- rhombohedral niobium rhenium sulfide Nb₃ReS₈ in R3m, #160: r²SCAN+D3(BJ) formation energy per atom -1.21 eV per atom
- monoclinic GaMgSe₂Te₂Tl in C2, #5: DFT (PBEsol) hole conductivity effective mass (directional harmonic mean) 0.096 m₀, Voigt–Reuss–Hill shear modulus 14.39 GPa, Hill Young's modulus EH 37.07 GPa, Poisson's ratio (Voigt–Reuss–Hill average) 0.288, vL (polycrystal) 2.921 km/s